DFT results

r²SCAN run on Pd5NiB(13-1) surface (Cm) finished: surface energy σ = 1.59 J m⁻²